Calculated properties

compound; symmetry; system; functional; remark; result
ZnS; F-43m; O on S's site at the perfect screw dislocation, Burgers vector 1/2⟨110⟩, line along ⟨110⟩, core structure: shuffle set, in the middle of a six-membered ring, one defect per 15.2 Å of line; DFT-r2SCAN; not checked against measurements; Fermi level above the bulk VBM at which the defect at the core changes between charge states 0 and -2 2.40 eV
AlSb; F-43m; Sb on Al's site at the Al core of the 90° Shockley partial, Burgers vector 1/6⟨112⟩, line along ⟨110⟩, glide plane (111), core structure: glide set, with the double-period reconstruction, one defect per 17.5 Å of line; HSE06 on r2SCAN geometries; "not checked against measurements; includes the potential of a charged line, which depends on the cell"; Fermi level above the bulk VBM at which the defect at the core changes between charge states +2 and +1 0.87 eV
aluminum nitride (AlN); P63mc; Ti_Al at an (a+c)-type threading mixed dislocation, b = (1/3)⟨11-23⟩, u = [0001], gliding on (1-100), lowest-energy core of those found, linear defect density 1/(10.0 Å); HSE06 on r2SCAN geometries; not checked against measurements; ε(0/-1) − E_VBM in the bulk 4.93 eV
SiC; F-43m; Mg substituting for Si at the Si core of a 90° Shockley partial, Burgers vector 1/6⟨112⟩, line along ⟨110⟩, glide plane (111), core structure: glide set, with the double-period reconstruction, one defect per 12.3 Å of line; HSE06 on r2SCAN geometries; not checked against measurements; "ε(0/-1) − E_VBM in the bulk 0.80 eV; ε(-1/-2) − E_VBM in the bulk 1.29 eV"
GaAs; F-43m; Fe on Ga's site at the As core of the Frank partial of vacancy type, Burgers vector 1/3⟨111⟩, line along ⟨110⟩, fault plane (111), lowest core structure found, one defect per 16.0 Å of line; HSE06 on r2SCAN geometries; "not checked against measurements; includes the potential of a charged line, which depends on the cell"; Fermi level above the bulk VBM at which the defect at the core changes between charge states 0 and -1 0.53 eV
zinc oxide (ZnO); P63mc; Na_Zn at an (a+c)-type threading mixed dislocation, b = (1/3)⟨11-23⟩, u = [0001], gliding on (1-100), lowest-energy core of those found, linear defect density 1/(10.4 Å); DFT-r2SCAN; not checked against measurements; Fermi level above the bulk VBM at which the defect at the core changes between charge states 0 and -1 0.30 eV
gallium antimonide (GaSb); F-43m; Fe substituting for Ga at the Ga core of a 90° Shockley partial, Burgers vector 1/6⟨112⟩, line along ⟨110⟩, glide plane (111), core structure: glide set, with the double-period reconstruction, one defect per 17.3 Å of line; DFT-r2SCAN; "not checked against measurements; includes the potential of a charged line, which depends on the cell"; Fermi level above the bulk VBM at which the defect at the core changes between charge states 0 and -1 0.20 eV